We ran DFT (r2SCAN) on a nanosheet of FeMnBr4 (+1% uniaxial strain in its plane, at right angles to a shortest lattice vector) and found that its net magnetization is 1.5 μB/atom.
When trigonal ordered InSe0.75S0.25 (P3m1) is calculated with PET-MAD-S 1.6+D3(BJ) (machine-learned potential), the formation energy per atom is -0.7 eV per atom.
When orthorhombic Zn3Be2SeTe4 (Imm2) is calculated with DFT-LDA, the effective mass of electrons is 0.38 m_0.
We ran DFT (r2SCAN) on triclinic BiVCdO6 (P-1) (remark: doubtful: it includes the strain energy of another functional's geometry) and found that its formation energy per atom is -1.6 eV per atom.
When orthorhombic CoIrSi2 (Pmn2_1) is calculated with SCAN, the theoretical bandgap is 0.0 eV.
When monoclinic Co3MgO4 (Pm) is calculated with DFT (PBEsol), the net magnetization is 1.1 μB/atom.
When In2Ga2PAs2Sb (Pmm2) (+0.8% uniaxial strain along [001]) is calculated with DFT (PBEsol), the a-axis length is 4.176 Å, the b lattice parameter is 8.369 Å, the unit-cell edge length c is 5.986 Å, the density is 5.330 g cm⁻³, the average nearest-neighbor distance is 2.505 Å and the smallest first-neighbour distance of arsenic is 2.491 Å.
We ran HSE06@PBE on orthorhombic Zr2YNaO6 (Amm2) (started as Amm2) and found that its theoretical min. direct gap is 5.390 eV.
We ran DFT (PBE) on monoclinic InTe (C2/m) (remark: doubtful: it includes the strain energy of another functional's geometry) and found that its formation energy per atom is -0.3 eV per atom. Measurements on InTe (I4/mcm) find a formation enthalpy of -17.2 kcal/mol, or -0.373 eV/atom (298 K).
When rhombohedral ordered Cd0.5Zn0.5S (R3m) (-2.4% uniaxial strain along [0001], other dimensions held) is calculated with Stillinger-Weber (force field), the strain energy E_s is 5.995 meV per atom and the uniaxial stress (tension positive) is -3.771 GPa.
When a nanosheet of WTe2 (-0.8% biaxial strain in its plane) is calculated with PBE0@PBE, the theoretical bandgap is 2.4 eV.
When delta-WN (P-6m2) (+3% biaxial strain in the (0001) plane, other dimensions held) is calculated with CHGNet 0.3.0 (machine-learned potential), the minimum optical phonon frequency ω_min at the Γ point (imaginary modes negative) is 109.8 cm-1.